Computed values

formula	case	method	remark	shortest bond distance from the O atom, to a neighboring Ta [angstrom]
O interstitial in an electrode/dielectric/electrode stack of (001)-oriented monoclinic HfO2 between TaN(001)	within the electrode, d = 3.4 Å from interface 1, 7.5×10¹³ cm^-2	r2SCAN meta-GGA	one site in one model	2.02